LaAuO<sub>2</sub> (R-3m) by LDA → atomic volume 18.6 Å^3/atom
Pb<sub>3</sub>MgSe<sub>2</sub>Te<sub>2</sub> (R3m), using the Pb<sub>3</sub>CdSe<sub>2</sub>Te<sub>2</sub> cell parameters by B3LYP → computed energy gap 1.46 eV
NaLi<sub>4</sub>NBr<sub>2</sub> (R-3m) by MACE-MPA-0 (machine-learned potential) → E<sub>form</sub> -1.03 eV atom⁻¹
La<sub>5</sub>YAu<sub>4</sub>Zn<sub>2</sub> (I4mm) by MACE-MPA-0 (machine-learned potential) → E<sub>form</sub> -0.64 eV atom⁻¹
Se<sub>2</sub>Br (C2/m) by RPA@r2SCAN → E<sub>form</sub> -0.05 eV atom⁻¹
In2PBi (I-42d) by PET-OMAD-S (machine-learned potential) → atomic volume 30.8 Å^3/atom
TiAs<sub>2</sub>S<sub>6</sub> (R3), biaxial ε<sub>∥</sub> = -0.75%, (0001) plane by r2SCAN+D3(BJ) (remark: without LO-TO splitting) → highest Γ-point phonon frequency 418 cm-1
Ga<sub>5</sub>N<sub>3</sub>P<sub>2</sub> (R3m) by r2SCAN+SOC (remark: doubtful: it includes the strain energy of another functional's geometry) → E<sub>form</sub> -0.33 eV atom⁻¹
BaAuSn (P6<sub>3</sub>/mmc) by r2SCAN+SOC → E<sub>form</sub> -0.78 eV atom⁻¹
Al<sub>2</sub>NP (R3m), using the Ga<sub>2</sub>NP cell parameters by PBEsol (remark: without LO-TO splitting) → highest Γ-point phonon frequency 690 cm-1
ordered Ge<sub>0.5</sub>Si<sub>0.5</sub>O<sub>2</sub> (P2/c) by r2SCAN → atomic volume 8.4 Å^3/atom
ScGa<sub>3</sub>N<sub>3</sub>As (P3m1) by r2SCAN (remark: without LO-TO splitting) → highest Γ-point phonon frequency 634 cm-1